Computed values

LAK on r2SCAN geometries predicts that a Zn atom (bonded to 5 O; 2.40 Å from the defect) at interstitial H (charge +1; as a hydroxyl; nearest metals Zn at 2.4 Å, Ga at 2.6 Å, Ga at 2.6 Å, In at 3.1 Å and Zn at 3.2 Å) in amorphous InGaZnO4 with a low mass density of 5.53 g cm⁻³ (remark: such values missed their lab check; a learned potential made the glass) has a quadrupole coupling C_Q of ⁶⁷Zn of -19.3 MHz.

r2SCAN+rVV10 gives Lu-doped layered hexagonal Ga0.75Sc0.25N (12.5% of cation sites, layers held flat) (relaxed lattice parameters and positions (zero stress), one Ga30Sc12Lu6N48 SQS, no configurational averaging) an effective coordination number of N of 4.1 and a mean bond length of N of 2.050 Å.

ωB97M-V//ωB97X-D3(BJ) predicts that the polar dissociation of an isolated MnH(CO)2 molecule to Mn(CO)2⁺ and H⁻ by electron impact (remark: not checked against measurements; a ground state's spin is unsure) has a thermochemical threshold energy at 0 K of 8.13 eV.

PBEsol ΔSCF on r2SCAN+rVV10 geometries predicts that an Al atom (bonded to 3 N, and to 2 Ru and Al of the surface) of intact adsorbed Al(NMe2)3 on bare, unpassivated (110) RuAl (areal coverage of 1.00 per square nanometer) (remark: not checked against measurements) has a core-level Al 2p3/2 binding-energy shift (relative to Al bonded to 3 N in gaseous Al(NMe2)3, after adding the adsorbate-free surface's work function) of -0.51 eV.

r2SCAN ΔSCF on r2SCAN+rVV10 geometries predicts that an O atom (bonded to 3 Ru of the surface; one of 2 alike) of reacted RuO4 (split into O2Ru (on Ru) and 2 × O (on Ru)) on bare (0001)-oriented ruthenium surface (areal coverage of 0.99 per square nanometer) (remark: its lab check passed, but had no case like this; other products may be lower) has a core-level O 1s binding energy (from the Fermi level, calibrated to one measured line) of 530.22 eV.

DFT-r2SCAN gives interstitial H next to interstitial H in alpha-Al2O3 (R-3c) (charge 0, Ci symmetry, local vibrational mode: the 2nd highest of 5, mainly a rattling of the whole H2 molecule) a share of the mode's kinetic energy (on the other of the defect's two H) of 0.48, a share of the mode's kinetic energy (on one of the defect's two H) of 0.44 and an angle of the motion from the c axis (for the other of the defect's two H) of 13 degrees.

r2SCAN+rVV10 predicts that the reaction GaCl3 → GaCl2* + Cl* at a full inhibitor layer of butanethiol (bound by BuSH → C4H9S* + ½ H2; 5.9 per nm²), less one molecule per cell, on bare Mo(110) (1.54 nm² cell) (remark: not checked against measurements; other bonds change too; the inhibitors move aside, over an unknown barrier) has a reaction energy (from the separated reactants to the adsorbed products) of -3.23 eV.

LAK + Boltzmann transport with a constant mean free path gives shandite-type Tl2Rh3S2 (r2SCAN-relaxed structure) (remark: not checked against measurements) a transverse orbital magnetoresistance Δρ/ρ (averaged over three axes, with field times mean free path at 100 T nm) of 0.49 %, a transverse orbital magnetoresistance Δρ/ρ (averaged over three axes, with field times mean free path at 1000 T nm) of 17 %, a longitudinal orbital magnetoresistance Δρ/ρ (averaged over three axes, with field times mean free path at 100 T nm) of 0.40 % and a longitudinal orbital magnetoresistance Δρ/ρ (averaged over three axes, with field times mean free path at 1000 T nm) of 13 %.

optB88-vdW//rev-vdW-DF2 gives OH adsorbed on Ir(111) precovered with 1.9 (EtCp) per nm² (1.61 nm² cell) (remark: the same calculation in rev-vdW-DF2 missed its lab check on clean surfaces) a formation energy (against H2O(g) and H2(g)) of 0.08 eV.

transition-state theory on HSE06-D3(BJ)//r2SCAN+rVV10 predicts that the reaction N-H* + Ru(EtCp)2 → N-Ru(EtCp)* + EtCpH (Ru(EtCp)2 = bis(ethylcyclopentadienyl)ruthenium) on amorphous Si3N4 with 4.3×10¹⁴ cm⁻² NH2 and 4.3×10¹⁴ cm⁻² NH (in-plane cell area 1.16 nm², pressure of the gas 10 Pa) (remark: r2SCAN+rVV10 missed its lab check on sticking probabilities; a higher saddle may lie on the way; a lower path may exist; crowded by its periodic images; its edge-sharing tetrahedra may be unusually reactive; one patch of a glass that a learned potential made; the slab has a lower form) has a log10 of the net rate per site in s⁻¹, ignoring competing reactions (150 °C) of -20.8, a log10 of the net rate per site in s⁻¹, ignoring competing reactions (250 °C) of -17.1, a log10 of the net rate per site in s⁻¹, ignoring competing reactions (350 °C) of -14.5 and a log10 of the net rate per site in s⁻¹, ignoring competing reactions (450 °C) of -12.7.

ωB97M-V/SMD//B3LYP-D4 gives HF attack on Si(OH)F2-OH in water with cleavage of the Si-O bond (1 M etchant, 3 more waters treated explicitly, associative channel) (remark: this method missed its lab check; the vibrations don't confirm a saddle) an electronic energy of the third transition state relative to the separated reactants (Si-O breaks) of -37.9 kJ/mol.

DFT-HSE06 predicts that boron substituting for silicon adjacent to an interstitial fluorine atom in α-quartz SiO2 (#154) (charge -1, spin 1/2, about C1 symmetry, nucleus: Si with 1 F at 1.64 Å and 4 O at 1.64 to 1.85 Å, 1.66 Å from the atom with the most spin) (remark: the isotropic part lacks core polarization) has an isotropic ²⁹Si hyperfine coupling a of 57.3 MHz and an axial ²⁹Si hyperfine coupling b (A∥ = a + 2b) of -2.21 MHz.